Calculated properties

formula  symmetry  system  method  remark  result
wurtzite ZnO  P63mc  Cu on Zn's site next to S on O's site, charge +2, spin 1/2, about C1 symmetry  r2SCAN on HSE06 geometries  -  total spin-up minus spin-down population of the Cu atoms 0.45 electrons; total spin-up minus spin-down population of the O atoms 0.28 electrons; total spin-up minus spin-down population of the S atoms 0.21 electrons; total spin-up minus spin-down population of the Zn atoms 0.05 electrons
a-InGaO (In:Ga = 1:5)  -  O atom (bonded to 3 Ga at 1.90 to 1.92 Å), quenched structure 5, no defects  HSE06 on r2SCAN geometries  such values missed their lab check; a learned potential made the glass  ¹⁷O quadrupolar coupling constant C_Q 5.45 MHz
CH$_3$ on Si-terminated tetragonal MoSi$_2$(112) with 16.9 preadsorbed Si atoms/nm²  -  lateral cell area: 1.24 nm²  rev-vdW-DF2  the surface itself rearranges; the layer rearranges into a lower form than its reference; the layer has a lower arrangement that the search missed  smallest bond length between C of the adsorbate and Si of the surface 1.89 Å; carbon–hydrogen bond length in the adsorbate 1.10 Å
a-InZnO (In:Zn = 1:5)  -  O atom (bonded to 1 In and 3 Zn; 3.32 Å from the defect) at an O vacancy holding two H (charge +2; as one H on metal and a hydroxyl; the missing O was bonded to 4 Zn; nearest metals Zn at 1.7 Å, Zn at 2.0 Å, Zn at 2.2 Å, Zn at 2.6 Å and In at 3.1 Å)  r²SCAN  such values missed their lab check; a learned potential made the glass; includes a lasting rearrangement of the glass  ¹⁷O quadrupolar coupling constant C_Q -2.69 MHz; η (EFG) 0.12
TiN(100) surface, no adsorbates or surface termination groups  -  reaction SiH2Cl2 → SiH2Cl* + Cl* (dissociative adsorption), lateral cell area of 1.16 nm²  RPBE//r2SCAN+rVV10  not checked against measurements; its electronic state is in doubt  pre-reaction adsorption energy, negative when bound -0.26 eV; E$_{rxn}$ (product vs. separated reactants) -0.31 eV; reaction energy at the most stable site found, from separated reactants to product -0.71 eV
cubic SiC  F$\bar{4}$3m, #216  relaxed [100] tensile loading at a fixed hydrostatic pressure of −2 GPa, stress and strain measured from equilibrium at that pressure  r²SCAN  -  strain enthalpy at 1% tensile strain 1.1 meV/atom; strain enthalpy at 2.5% tensile strain 7.1 meV/atom; strain enthalpy at 5% tensile strain 28.8 meV/atom; strain enthalpy at 7.5% tensile strain 65.4 meV/atom; strain enthalpy at 10% tensile strain 116.7 meV/atom; strain enthalpy at 12.5% tensile strain 182.6 meV/atom
zinc-blende InP  F-43m  O on P's site next to P on In's site, charge +1, C3v symmetry, local vibrational mode: the highest of 7 found about its light atoms, 2-fold degenerate  r²SCAN  further local modes may be missing  mode kinetic energy fraction on the defect O 0.93
an extra Y atom in amorphous Cu50Ta50  -  relaxed from the largest voids, mean over sites  PBEsol on r2SCAN geometries  not checked against measurements; a learned potential made the glass; other atoms move most in some hops  E$_{sol}$(TS) of the lowest-barrier hop, ref. bulk Y 2.58 eV
In-Ga-Zn oxide (amorphous, 1:3:6 metal atomic ratio)  -  Ga atom (bonded to 4 O; 3.43 Å from the defect) at an O vacancy (charge 0; the missing O was bonded to 1 Ga and 3 Zn; nearest metals Zn at 1.5 Å, Ga at 2.2 Å, Zn at 2.4 Å, Zn at 2.6 Å and Ga at 3.1 Å)  r²SCAN  such values missed their lab check; a learned potential made the glass; it may ionize in a larger cell  ⁷¹Ga quadrupolar coupling constant C_Q -14.0 MHz; η (EFG) 0.46
gaseous TiF4(NHMe2)  -  name: (dimethylamine)tetrafluorotitanium  binary-encounter-Bethe (BEB) theory on G0W0 levels//ωB97X-D3(BJ)  not checked against measurements  Maxwellian electron-impact ionization rate coefficient at T$_e$ = 2 eV 8.8e-17 m³/s; Maxwellian electron-impact ionization rate coefficient at T$_e$ = 3 eV 1.2e-15 m³/s; Maxwellian electron-impact ionization rate coefficient at T$_e$ = 5 eV 1.1e-14 m³/s; Maxwellian electron-impact ionization rate coefficient at T$_e$ = 10 eV 7.9e-14 m³/s
trigonal Ta$_2$C  P$\bar{3}$m1, #164  point defect $\mathrm{Ca_{Ta}}$  r²SCAN  not checked against measurements  solution energy of Ca relative to bulk Ca and bulk Ta 3.47 eV
cubic Cu  Fm$\bar{3}$m, #225  cleavage through a sheet of Zn on Cu sites in the (100) plane, Zn areal density 3.92 nm⁻², i.e. 1 per 4 in-plane primitive cells, uncharged cell, interlayer spacing 1.79 Å at the cut  r2SCAN+rVV10 on r2SCAN geometries  not checked against measurements  Griffith work of fracture after relaxation (both fracture surfaces together) 3.88 J/m^2
2H-WSe$_2$  P6$_3$/mmc, #194  $\mathrm{Cl_{Se}}$-$\mathrm{Cl_{Se}}$ pair, 2H polytype, at the measured lattice, charge -1, C2v but nearly D3h symmetry, local vibrational mode: the only one, in a phonon gap  r²SCAN  -  fractional contribution of one of the defect's two chlorine atoms to the kinetic energy of the mode 0.24; fractional contribution to the mode's kinetic energy from the defect's other chlorine atom 0.23; polar angle θ of the displacement relative to c (one Cl of the two in the defect) 85 deg
m-HfO$_2$  -  $\mathrm{Sc_{Hf}}$-$\mathrm{S_{O}}$ pair, charge 0, spin 1/2, on the O site with 3 Hf at a mean 2.08 Å, about C1 symmetry, nucleus: Hf with 6 O at 2.04 to 2.21 Å and 1 S at 2.85 Å, 2.85 Å from the atom with the most spin  HSE06  this charge is never the stable one  atomic spin population (Voronoi partitioning) 0.026 electrons; atomic p spin population ρ$_p$ (PAW sphere) 0.001 electrons; d-projected spin magnetization within the atom's PAW sphere 0.012 electrons
GaN(10$\bar{1}$0) (clean surface)  -  O atom (bonded to N and Ga of the surface) of adsorbed atomic O, θ = 1.01 nm⁻²  r2SCAN+rVV10  -  length of the O-N bond to the substrate 1.52 Å; length of the O-Ga bond to the substrate 1.83 Å; height h above the top non-H atom of the adsorbate-free slab 1.2 Å
gas-phase dissociative ionization e⁻ + MnCp(CO)(NH3) → MnCp(NH3) + CO⁺ + 2 e⁻  -  -  PBE0-D3(BJ)//ωB97X-D3(BJ)  not checked against measurements; a ground state's spin is unsure  E$_{th}$ (thermochemical, 0 K) 14.98 eV